DFT results

- Pb5SnS4Se2 (P1, triclinic), point defect V(Pb)[0] (site 4 of 5), periodic cell with 36 atoms: DFT (PBEsol) average outward breathing displacement of the defect's nearest neighbours 0.095 Å, maximum atomic displacement in the host lattice 0.171 Å
- 3R-molybdenum diselenide, point defect P(Se) (site 1 of 2), -0.75% (0001) epitaxial strain, dopant fraction 1/24: PBE+D3(BJ) substitution energy E_sub 1.16 eV
- Al5N2P2As (R3m, rhombohedral), point defect Cu(i)[0], 30-atom cell, chemical potentials of the pure elements: DFT (r2SCAN) (remark: doubtful: it includes the strain energy of another functional's geometry) formation enthalpy 1.44 eV
- ZrTiSi4 (Amm2, orthorhombic): DFT (LDA) electronic density of states near the Fermi level (within about 0.2 eV) 0.227 states/eV per atom
- MgTiSnO5 (Cmc21, orthorhombic): SevenNet-l3i5 (machine-learned potential) aggregate shear-wave velocity V_S 3.658 km s⁻¹, Θ_D (elastic) 523.5 K
- AgCd, (11-20) film, about 8 Å thick, with Au for the outermost Ag: revPBE workfunction 3.66 eV
- KSrVO4 (Pnma), Pb substituting for Sr, 1 in 4: rSCAN (remark: doubtful: it includes the strain energy of another functional's geometry) substitution energy E_sub 4.61 eV
- RbK3Bi8 (P-4m2, tetragonal): DFT (PBEsol) (remark: doubtful) electronic density of states near the Fermi level (within about 0.4 eV) 0.489 states/eV per atom
- zincblende indium antimonide (110), 4.6 Å slab: rev-vdW-DF2 (remark: doubtful: it includes the strain energy of another functional's geometry) γ_surf 0.41 J/m^2
- Ba3SrIn4O10 (P1, triclinic): SevenNet-0 (machine-learned potential) bulk elastic modulus 93 GPa
- PtNiSiGe (100) (P21, monoclinic), 10.8 Å slab: DFT (LDA) nearest-neighbor distance averaged over all atoms 2.322 Å, film thickness measured between the outermost atomic centers 9.896 Å, smallest interatomic separation 2.232 Å
- Cd2ZnSe3 (100) (I-4m2, tetragonal), 8.5 Å slab: DFT (PBE) nearest-neighbor distance averaged over all atoms 2.537 Å, film thickness measured between the outermost atomic centers 6.909 Å, smallest interatomic separation 2.433 Å
- FeCu4Al5 (P4/mmm): DFT (LDA) (remark: doubtful: it includes the strain energy of another functional's geometry) enthalpy of formation -0.26 eV atom⁻¹
- MgCdCl2Br2 (Cm): hybrid DFT (HSE06) calculated electronic band gap 4.64 eV
- cubic tantalum carbide (110), 7.9 Å slab: vdW-DF-cx workfunction 3.97 eV; vs expt.: TaC (Fm-3m): work function 3.7 eV (vacuum work function)
- MgGeBr6 (R3, rhombohedral), 2D sheet, 2-layer-thick film: PBEsol+D3(BJ) (remark: doubtful) ionization potential (IP) 6.94 eV
- TiSTe, P substituting for S in a sheet, under +3% of biaxial strain in its plane, 1 in 12: DFT (PBEsol) substitution energy E_sub 1.59 eV
- 2H-silicon carbide (10-10) (P63mc, hexagonal), 13.3 Å slab, dangling bonds saturated with H: DFT (PBEsol) film thickness t between the outermost non-hydrogen atom centers 11.50 Å, minimum interatomic distance excluding H atoms 1.872 Å
- InAlN2 (I-42d, tetragonal), point defect Pb(In), +1.2% biaxial strain in the (001) plane (indexed on the ordered cell), 1 in 8: hybrid DFT (HSE06) calculated width of the largest electronic gap close to E_F 1.464 eV, calculated energy gap between occupied and unoccupied states 0.000 eV; vs expt.: Al0.5In0.5N (alloy, wurtzite, P63mc): optical gap 2.56 eV (film, sputtered on sapphire, degenerate n-type 10^20-10^21 cm-3, Burstein-Moss shifted)
- Cu3Au-type NaPb3, point defect In(Pb), 8.33% In substitution: DFT (LDA) electronic density of states near the Fermi level (within about 0.4 eV) 0.438 states/eV per atom
- Rh2P (Fm-3m), (111) surface, 19.0 Å film: DFT (r2SCAN) workfunction 4.62 eV
- SiGe (100) (Pmma, orthorhombic), 4.0 Å slab, dangling bonds saturated with H: DFT (PBE) electron affinity (EA) 2.92 eV
- NbVN2 (Pmm2), Sb substituting for Nb, 25% Sb: DFT (r2SCAN) (remark: doubtful: the average over energy may be far from the value at the Fermi level itself, and can even change the other way) electronic density of states near the Fermi level (within about 0.4 eV) 0.181 states/eV per atom
- BiSbSeTe2, point defect As(Te) (site 2 of 4) in a sheet, sublattice concentration 1/8: DFT (PBE) (remark: doubtful) workfunction 5.09 eV